Simulation summary

formula	space group	case	functional	remark	formation energy [eV]
rhombohedral Cd₂Zn₅S₇ (cadmium zinc sulfide)	R3m	Va_Cd× center (site 1 of 2), 42-atom cell, from the pure elements	PET-OMat-S (machine-learned potential)	-	3.2
orthorhombic InCu₃O₂ (indium copper oxide)	Pccm	Va_O× center, 24-atom cell, from the pure elements	r2SCAN meta-GGA	doubtful: two programs disagree under PBEsol	2.6
tetragonal intermetallic Pt₉Pd₂Zn	P4/mmm	Va_Pt× center (site 3 of 4), 48-atom cell, from the pure elements	SevenNet-l3i5 (machine-learned potential)	-	0.9
triclinic intermetallic SrMg₁₁Pt	P-1	Pt_Mg× center (next to 8 Mg and 2 Pt), 26-atom cell, from the pure elements	DFT (PBEsol)	-	-1.6
orthorhombic intermetallic Ta₃W₃Mo₂	Amm2	Mo_Ta× center (next to 2 Mo, 2 Ta and 4 W), 32-atom cell, from the pure elements	r2SCAN meta-GGA	-	-0.1
hexagonal Sc₂Co₃Si (scandium cobalt silicide)	P6₃/mmc	Co_Sc× center, 36-atom cell, from the pure elements	SevenNet-0 (machine-learned potential)	-	1.6
trigonal ordered Hf₀.₈Zr₀.₂SeTe	P3m1	Va_Se× center (site 3 of 5), 45-atom cell, from the pure elements	r²SCAN+D3(BJ)	-	3.7
tetragonal NpAs₂ (neptunium arsenide)	P4/nmm	Npᵢ× center, 24-atom cell, Np-rich	DFT-LDA	doubtful: it includes the strain energy of another functional's geometry	2.4
monoclinic La₆SiP₂Se₃	C2/m	Si_Se× center (site 1 of 2), 36-atom cell, from the pure elements	r2SCAN meta-GGA	-	3.3
monoclinic ordered Hf₀.₅Zr₀.₅S₁.₅Te₀.₅	P2/m	Va_Hf× center (12-fold site), 24-atom cell, from the pure elements	SOGGA	doubtful: it includes the strain energy of another functional's geometry	5.6
monoclinic Hg₇Se₃Te₄	Cm	Va_Se× center (site 1 of 3), 42-atom cell, from the pure elements	N12	doubtful: it includes the strain energy of another functional's geometry	1.1
tetragonal intermetallic IrCu₂Al₃	P4/mmm	Nᵢ× center, 24-atom cell, from the pure elements	rVV10	doubtful: it includes the strain energy of another functional's geometry	1.1
triclinic intermetallic La₃InSn₃	P-1	Va_In× center, 28-atom cell, from the pure elements	DFT-LDA	doubtful: it includes the strain energy of another functional's geometry	1.4
rhombohedral intermetallic Pd₅In	R32	Va_Pd× center (next to 3 In and 9 Pd), 24-atom cell, Pd-rich	r²SCAN+SOC	doubtful: it includes the strain energy of another functional's geometry	1.0
monoclinic intermetallic La₃ScNi₈	Cm	Va_La× center (next to 1 La, 12 Ni and 3 Sc), 36-atom cell, from the pure elements	MACE-MPA-0 (machine-learned potential)	-	0.1
In4GaAl3N8	Pm	neutral Ga-on-In antisite (site 4 of 4), 32-atom cell, from the pure elements	DFT (PBEsol)	-	-1.4
orthorhombic Ti₃Hf₂C₂N₃	Imm2	Va_C× center (next to 2 Hf and 4 Ti), 50-atom cell, from the pure elements	r2SCAN meta-GGA	-	1.6
orthorhombic intermetallic Nb₁₃Au₃	Pmmm	Va_Au× center (site 1 of 2), 32-atom cell, Nb-rich	HSE06 hybrid DFT	doubtful: it includes the strain energy of another functional's geometry	3.3
monoclinic Sc₂S₃ (scandium sulfide)	C2/c	Oᵢ× center, 30-atom cell, Sc-rich	HSE06 hybrid DFT	doubtful: it includes the strain energy of another functional's geometry	-0.8
trigonal K₂MgCoH₆ (potassium magnesium cobalt hydride)	P-3	Va_K× center, 30-atom cell, from the pure elements	DFT (PBEsol)	-	0.5
rhombohedral ZnSb₂Te	R3m	Hᵢ× center, 28-atom cell, from the pure elements	r²SCAN+D3(BJ)	-	1.3
triclinic TiSn₂PtSe₈ (titanium tin platinum selenide)	P1	Sn_Se× center (site 3 of 8), 24-atom cell, from the pure elements	rev-vdW-DF2	doubtful: it includes the strain energy of another functional's geometry	0.4
cubic intermetallic Hf₂MoPd	Fm-3m	Pd_Mo× center, 32-atom cell, from the pure elements	AM05	doubtful: it includes the strain energy of another functional's geometry	-0.9
HfSn4S6Se4	P3m1	neutral Se vacancy (site 3 of 4), 45-atom cell, from the pure elements	r²SCAN+D3(BJ)	-	1.6